{"formula": "Sc4YN5(100) slab", "sg": "C2/m", "case": "thickness t = 9.4 Å", "xc": "PET-OMAD-S (machine-learned potential)", "surface energy [J/m²]": 2.96}
{"formula": "PtSnS4", "sg": "P-3m1", "case": "platinum-site antimony, 1 out of 4", "xc": "PBE", "remark": "doubtful", "net spin moment of the cell [μB]": 0.014, "largest spin moment on one atom [μB]": 0.001}
{"formula": "Sn2GeSTe2(11-20) slab", "sg": "P3m1", "case": "thickness t = 4.2 Å", "xc": "PBEsol", "surface energy [J/m²]": 0.24}
{"formula": "ferroelectric lithium niobate(11-20) slab", "sg": "R3c", "case": "thickness t = 5.1 Å", "xc": "PBEsol", "ionization energy [eV]": 6.56}
{"formula": "In2GaPAs2", "sg": "P3m1", "case": "Mg substituting for In (next to 3 As and 1 P), 1 in 8", "xc": "PBE", "lattice constant a [Å]": 4.179, "lattice constant c [Å]": 10.44, "mean distance from the doped site to its 4 nearest neighbours [Å]": 2.566, "change in volume per atom [%]": -1.255}
{"formula": "YAuPb", "sg": "F-43m", "xc": "r2SCAN", "density of states within about 0.2 eV of the Fermi level [states/eV per atom]": 0.053}
{"formula": "ordered InTe0.5Se0.5", "sg": "Cm", "case": "2D sheet, 1-layer slab", "xc": "optB88-vdW", "remark": "doubtful", "electron affinity [eV]": 4.30}
{"formula": "Ti5Si3", "sg": "P63/mcm", "case": "neutral Si-on-Ti antisite (8-fold site), 32-atom cell", "xc": "PBE", "density of states within about 0.4 eV of the Fermi level [states/eV per atom]": 0.715}
{"formula": "beta-silicon nitride(0001) slab", "sg": "P63/m", "case": "thickness t = 5.9 Å", "xc": "PBE+D3", "ionization energy [eV]": 6.04}
{"formula": "ordered Sb2Se1.5Te1.5", "sg": "P2/m", "xc": "PET-OMat-S+D3(BJ) (machine-learned potential)", "bulk modulus [GPa]": 37}
{"formula": "Ru2Si", "sg": "Pnma", "case": "neutral ruthenium on the silicon site, 24-atom host supercell, Ru-rich regime", "xc": "PBEsol", "formation energy [eV]": 0.69}
{"formula": "CdPt6Li", "sg": "P4/mmm", "case": "cadmium-site nickel, 1 out of 4", "xc": "PBEsol", "remark": "doubtful", "net spin moment of the cell [μB]": 0.198, "largest spin moment on one atom [μB]": 0.150}
{"formula": "B27 titanium monosilicide", "xc": "PBE", "remark": "doubtful: the average over energy may be far from the value at the Fermi level itself, and can even change the other way", "density of states within about 0.4 eV of the Fermi level [states/eV per atom]": 0.422}
{"formula": "Ga4InAlAs6(010) slab", "sg": "Cm", "case": "thickness t = 6.1 Å", "xc": "HSE06@PBE", "calculated smallest direct gap [eV]": 1.081}
{"formula": "ordered In0.5Ga0.5Se", "sg": "Pmn21", "xc": "PET-OMAD-S (machine-learned potential)", "formation energy [eV per atom]": -0.46}
{"formula": "ordered Ba0.5Sr0.5O", "sg": "R-3m", "xc": "PBE", "calculated smallest direct gap [eV]": 2.685}